DFT results

RPBE//rev-vdW-DF2 predicts that the reaction C2H4* + O* → CH2CH* + OH* on Ir(100) has an activation barrier from reactants adsorbed at infinite separation of 1.07 eV.